Computed values

Ca2InVO6 (space group P4/mmm) was studied in r2SCAN, where its density equals 4.587 g/cm³, its mean distance to the nearest neighbour equals 2.074 Å, its lattice constant a equals 3.968 Å, its lattice constant c equals 7.859 Å and its mean distance from the Ca site to its 12 nearest neighbours equals 2.801 Å.
Within PBE, CoPtGeSi (space group #6) is found to have a volume of 14.3 Å³ per atom.